We ran RPBE ΔSCF on r2SCAN+rVV10 geometries on a surface Ir atom (bonded to 9 Ir, and to O of the adsorbate; 1.2 Å below the adsorbate-free surface's top heavy atom) beside intact adsorbed H2O on Ir(111)-(2×2)-O (θ = 1/4, fcc sites) (surface coverage 0.98 nm⁻²) and found that its core-level Ir 4f7/2 binding energy (from the Fermi level, calibrated to one measured line) is 60.44 eV and its core-level Ir 4f7/2 binding-energy shift (relative to the substrate's own line) is -0.37 eV. When nitrogen substituting for oxygen in amorphous InGaZnO4 with a low density of 5.53 g/cm³ (average over sites) is calculated with DD-PBE0 (remark: a learned potential made the glass; not checked against measurements, and a related check on crystals missed), the transition level below conduction band (+1/-1) is 1.34 eV and the transition level above valence band (+1/-1) is 2.27 eV. When an ordered monolayer of the amine C8H19N (R-NH2 → RNH2*, R = octyl) on bare monoclinic HfO2(001) is calculated with BEEF-vdW on rev-vdW-DF2 geometries (remark: this kind of calculation missed its lab check; at one density or more, includes a rearrangement of the surface), the packing density with the lowest energy per molecule (out of 2.53 and 3.79) is 2.53 molecules/nm². We ran r2SCAN+rVV10 on the band of the Si-H stretch of SiH bonded to three C (5 modes per cell) at the reacting site before the step Si-H* + HfCl4 → Si-HfCl3* + HCl on 4H-SiC(0001) with one Si–H bond at every outermost Si atom (supercell cross-section 1.0 nm²) and found that its harmonic wavenumber of the band's lowest mode is 2174 cm-1 and its harmonic wavenumber of the band's highest mode is 2189 cm-1. We ran PBEsol ΔSCF on r2SCAN+rVV10 geometries on an O atom (in C6H20Hf2N3O3; bonded to 2 Hf) of the adsorbed product of the step Hf-O-H* + Hf(NMe2)4 → Hf-O-Hf(NMe2)3* + HNMe2 (earlier: HfCl4 binds at O-H and loses Cl as HCl, then H2O replaces the grafted group's Cl with OH, releasing HCl (three times)) on low-cristobalite SiO2 (101) facet terminated by single silanols at 4.9/nm² (surface coverage 0.61 nm⁻²) (remark: not checked against measurements; the product may have lower forms) and found that its core-level O 1s binding-energy shift (relative to O bonded to 2 H in gaseous H2O) is -4.26 eV. When Mo growth on the Mo(110) surface by thermal ALD with HMoCp(CO)3/O3/H2 cycles (doses: 10 Pa for 2 s then 100 Pa for 10 s then 100 Pa for 10 s, with 5 s purges) is calculated with a mean-field microkinetic model on RPBE//rev-vdW-DF2 (worse than guessing on published processes) (remark: this model missed its lab check; the model has no sink for the precursor's carbon, so any that stays limits growth; saturation is unsure, as dense layers rebuild the surface; no growth of Mo, with solid Mo4O11 favoured; that may be false, as this functional puts deposition too far uphill), the net Mo growth per cycle (100 °C) is 0.00 atoms/nm². We ran ωB97X-D3(BJ) on the gas-phase ligand exchange RhF6 + AlH(CH3)2 → RhHF5 + Al(CH3)2F (remark: a species has a lower, rearranged form) and found that its reaction entropy at 298 K and 1 bar is 44.8 J/(mol K) and its zero-point contribution to the reaction enthalpy is 1.6 kJ/mol. We ran rev-vdW-DF2 on the reaction HMe-amd* → Me-amd* + H* on Ni/Si-terminated NiSi(111) (HMe-amd: N,N'-dimethylacetamidine, Me-amd: N,N'-dimethylacetamidinate) (remark: this method missed its lab check) and found that its activation barrier from the adsorbed reactant is 0.73 eV and its energy of the transition state relative to the gas-phase reactant is -1.74 eV. When a C atom (bonded to N and 2 C; C-N 1.38 Å, C-C 1.40 to 1.41 Å) of gaseous benzotriazole (isolated-molecule calculation) is calculated with HSE06 ΔSCF on r2SCAN+rVV10 geometries, the core-level C 1s binding energy (from the vacuum level, calibrated to one measured line) is 291.24 eV and the core-level C 1s binding-energy shift (relative to C bonded to 4 H in gaseous CH4) is 0.40 eV. We ran RPBE//rev-vdW-DF2 on the Al(CH3)3 adsorbate on Ru(10-15) (remark: the same calculation in rev-vdW-DF2 missed its lab check on binding energies; some starts fell apart, so it may be short-lived) and found that its harmonic free energy of adsorption at 10 Pa (200 °C) is -0.21 eV, its harmonic free energy of adsorption at 10 Pa (300 °C) is 0.06 eV and its harmonic free energy of adsorption at 10 Pa (400 °C) is 0.32 eV. We ran RPBE//rev-vdW-DF2 on COH on N-terminated ε-TaN(10-11) (remark: the same calculation in rev-vdW-DF2 missed its lab check) and found that its formation energy (against CH4(g), H2O(g) and H2(g)) is 1.48 eV. When vacancy-assisted diffusion of substitutional Cl on O sites in tetragonal rutile stannic oxide (path: the lowest for long-range travel, charge +3) is calculated with r2SCAN meta-GGA (remark: not checked against measurements), the migration barrier is 1.83 eV. When the reaction Si2H6(g) → SiH3* + SiH3* (dissociative adsorption) at two bonded surface atoms (bare Ge and bare Ge) on Si(110) surface with all other surface sites capped by H (periodic surface cell, 1.25 nm²) is calculated with RPBE//r2SCAN+rVV10 (remark: not checked against measurements), the adsorption energy before reaction (negative if bound) is 0.24 eV and the reaction energy (from the separated reactants to the product) is -0.91 eV. When the aqueous [Hf(C3H6NO2)(OH)3(H2O)] complex (distorted octahedral, singlet, ligand bound by 1 amine N and 1 carboxyl O; ligand, in any protonation state: L-alaninate) is calculated with ωB97M-V/SMD//B3LYP-D4 with no outer waters, the intrinsic atomic orbital charge on Hf is 1.71 e, the intrinsic atomic orbital charge on the L-alaninate ligand is -0.47 e, the mean intrinsic atomic orbital charge per hydroxide ligand is -0.47 e, the intrinsic atomic orbital charge on the water ligand is 0.17 e and the intrinsic atomic orbital charge on the most positive H is 0.438 e. When the (5 -1 1) surface of NiAl (Pm-3m) (unreconstructed, vicinal to Al-ended (100), second lowest-energy edge termination in PBEsol at midway chemical potentials, whose least coordinated atom is Al with 6 neighbours, stoichiometric) is calculated with GGA-PBEsol (remark: not checked against measurements), the work function is 3.99 eV. When Mn substituting for Al at the Σ5 (310)[001] symmetric tilt grain boundary in CsCl-type IrAl (one solute atom per 0.85 nm²) is calculated with r2SCAN meta-GGA (remark: not checked against measurements), the segregation energy from a substitutional site in bulk IrAl (negative if bound) (most stable site) is -0.06 eV. When the band of the C-H stretch of CH bonded to two C (4 modes per cell) at the reacting site after the step aniline → NHPh* + H* (aniline dissociates at a bond to H) on adsorbate-free Cu(111) (supercell cross-section 0.9 nm²) is calculated with rev-vdW-DF2 (remark: not checked against measurements; the product may have lower forms), the infrared intensity (per cell, field normal to the surface) is 1.7 km/mol. We ran HSE06 hybrid DFT on a Fe-for-W substitution in 2H-tungsten disulphide and found that its distance from the Fe atom to its nearest neighbour, S (charge 0) is 2.41 Å, its displacement of the Fe atom from the lattice site (charge 0) is 0.02 Å, its distance from the Fe atom to its nearest neighbour, S (charge -1) is 2.41 Å, its displacement of the Fe atom from the lattice site (charge -1) is 0.06 Å, its distance from the Fe atom to its nearest neighbour, S (charge -2) is 2.39 Å and its displacement of the Fe atom from the lattice site (charge -2) is 0.04 Å. We ran HSE06 hybrid DFT on the vacancy-Al pair (V(Ga)–Al(Ga)) in gallium(III) nitride (GaN) (charge -2, spin 1/2, about C1 symmetry, nucleus: N with 4 Ga at 1.94 to 1.96 Å, 2.97 Å from the atom with the most spin) and found that its isotropic ¹⁴N hyperfine coupling a is 4.90 MHz, its axial ¹⁴N hyperfine coupling b (A∥ = a + 2b) is 2.03 MHz, its quadrupole coupling eQVzz/h of ¹⁴N is -0.05 MHz, its net spin on the atom (in its Voronoi cell) is 0.035 electrons, its net s spin on the atom (in its PAW sphere) is 0.002 electrons and its net p spin on the atom (in its PAW sphere) is 0.026 electrons. When interstitial Al in silicon (Si) (charge +1, atom: Al with 10 Si at 2.48 to 2.77 Å, part of the defect) is calculated with r2SCAN ΔSCF (remark: such values missed their lab check, which had only other elements; one k-point can split like atoms by about 0.3 eV), the core-level Al 2p binding-energy shift (relative to Al on Si's site at charge -1) is 2.07 eV, the initial-state part of the Al 2p shift (relative to Al on Si's site at charge -1) is 2.10 eV and the final-state (screening) part of the Al 2p shift (relative to Al on Si's site at charge -1) is -0.03 eV. When Al(CH3CH(CH2)CH3)I adsorbed on Al-terminated Al3Ta(110) is calculated with r2SCAN+rVV10//rev-vdW-DF2 (remark: the same calculation in rev-vdW-DF2 missed its lab check), the formation energy (against Al(s), CH4(g), HI(g) and H2(g)) is 0.52 eV. We ran HSE06 on r2SCAN+rVV10 geometries on yttrium replacing hafnium paired with a vacancy of oxygen at the 180-degree domain wall on (100) in polar orthorhombic (Pca21) HfO2 (tetragonal distortion in phase across the boundary, polar layers not offset, net charge +1, pair at nonpolar parent coordinates (0, 0, 0) and (0.25, -0.25, -0.25), O site of coordination number 3, 51 Å² of boundary per pair) (remark: not checked against measurements; uncorrected for its images' field, which can attract the wall) and found that its size of its energy difference between the two domains is 0.206 eV. We ran HSE06 ΔSCF on r2SCAN geometries on an O atom (of a hydroxyl; neighbours In at 2.18 Å (which has 6 O), In at 2.19 Å (6 O); H at 0.981 Å; 0.98 Å from the defect) at interstitial H (charge +1; as a hydroxyl; nearest metals In at 2.7 Å, In at 2.7 Å, In at 2.7 Å, Ga at 3.0 Å and In at 3.3 Å) in non-crystalline In-Ga oxide of metal composition In:Ga = 1:1 (remark: a learned potential made the glass; without the cell's charged background, about 0.2 eV higher per unit of positive charge) and found that its core-level O 1s binding-energy shift (relative to its element's mean in the defect-free film) is 0.78 eV. When the aqueous cleavage of the Si-Si bond of SiH2(SiH3)-SiH3 (a cluster model of silicon) by HF2⁻ (3 further explicit waters, etchant at 1 mol/L, associative path) is calculated with ωB97M-V/C-PCM//B3LYP-D4 (remark: this method missed its lab check; no saddle was found, so a constrained structure stands in for it), the Gibbs energy of the second transition state relative to the separated reactants (Si-Si breaks, 25 °C) is 104.8 kJ/mol.